Calculated properties

We ran r2SCAN on the (10-10) Sc3Zn4Si2 surface in P-62m (slab thickness = 5.6 Å) and found that its density of states within about 0.2 eV of the Fermi level is 0.446 states/eV per atom. We ran LDA on Bi2SbTe in R-3m (remark: doubtful: it relaxed to a cell whose proportions differ from the given one's by over 8%) and found that its density of states within about 0.2 eV of the Fermi level is 0.650 states/eV per atom and its mean Fermi velocity is 10.35 10⁵ m/s.